DFT results

Crystal  Space group  Case  Method  Computed band gap [eV]
SeOF2  P21/m, #11  -  r²SCAN+D3(BJ)  4.4
ZrPdSi  P-6m2, #187  -  PBEsol  0.0
WAlO4  C2/m, #12  +1.5% shear strain between [100] and [010]  SCAN0  3.3
Ni2CuIn  P4/mmm, #123  -  HSEsol  0.0
Rb2AsAgCl6  Fm-3m, #225  -  r2SCAN  1.4
Ag2InAlSe4  I-4, #82  -  HSE06  1.6
Cs2NaNbSe4  I-42m, #121  -  LDA+SOC  1.6
Sr2AgAs  Fm-3m, #225  -  HSE06  0.2
BaZnCdO3  Imm2, #44  -  HISS+SOC  3.0
In2Al3GaAs4P2  Cm, #8  -  LDA  0.4
HfTi3N2  Amm2, #38  -  HSEsol  0.0
TiTaMoIr  F-43m, #216  -  PBEsol+DMFT  0.0